## SbAsTeSe2 in No. 160
rev-vdW-DF2 results
mass per unit volume: 6.00 g/cc
E_compound − E_competing phases: -5 meV per atom

## Mg26GeSe27 in No. 225
r²SCANh results
atomic volume: 20.5 Å³/atom

## La3HgN in Pm-3m
DFT-r2SCAN results
formation enthalpy: -0.91 eV per atom

## Sc10As3Te3 in P-62m
DFT-PBEsol results
mass per unit volume: 5.41 g/cc
E_compound − E_competing phases: 47 meV per atom
N(E_F): 0.67 per eV per atom

## ilmenite-type MnGeO3 in No. 148
HSE06 (on a learned potential's structures, which DFT didn't relax again where its forces were small, with any size correction from that potential's own relaxations, and in HSE06's lattice) results
E_m (Cu_i, lowest-barrier path, HSE06): 0.905 eV

## Fe2CoSn3 in No. 65, O_i center
DFT-r2SCAN results
remark: with a doubt in its output
E_bind (single O interstitial): 2.05 eV

## Hf3InC2 MAX phase
DFT-r2SCAN results
atomic volume: 15.9 Å³/atom

## beta-SnS in No. 63, H_i center
the study of a defect (r²SCAN+rVV10, against HSE06's band edges) results
defect formation energy for a midgap Fermi level, minimized over the allowed atomic chemical potentials: 1.51 eV

## cubic RuO4
G0W0 with the Bethe-Salpeter equation (from r²SCAN) results
theoretical optical gap E_opt from G_0W_0 plus the Bethe-Salpeter equation: 2.56 eV
energy of the lowest-lying direct excitonic state at the G₀W₀+BSE level: 2.56 eV
theoretical exciton binding energy included in the optical gap: 2.30 eV

## Zr2MoIn in No. 225
DFT-r2SCAN results
mass per unit volume: 8.03 g/cc
E_compound − E_competing phases: 103 meV per atom
cohesive energy of the solid: 5.04 eV per atom
N(E_F): 0.57 per eV per atom

## DyAgSe2 in No. 109
DFT-HSE06 results
atomic volume: 24.8 Å³/atom

## NbV3Se8 in No. 187
r²SCAN+rVV10 results
remark: the magnetic order is undecided
max. atomic moment: 1.08 μB
magnetic polarization J: 0.09 T
magnitude of the spin polarization at the Fermi level: 27 %
energy gain of the FM state over the most stable alternative spin configuration: -1 meV per magnetic atom